[DFT (LDA)] TaNb2W3 (#1) (remark: doubtful: it includes the strain energy of another functional's geometry): E_f = -0.06 eV per atom